DFT results

crystal, system, theory, remark, formation energy in charge state 0 [eV]
one added water molecule (whole or as two hydroxyls) in amorphous In2O3, "at a site beside a void where it rests at charge 0 as two hydroxyls, with O bonded to In at 2.14 Å, In at 2.20 Å, and O bonded to In at 2.15 Å, In at 2.22 Å, In at 2.23 Å, Fermi level at the conduction band minimum, against water vapour", HSE06 (relaxed in HSE06), "a learned potential made the glass; not checked against measurements, and a related check on crystals missed; without dispersion; one site in one model", -1.20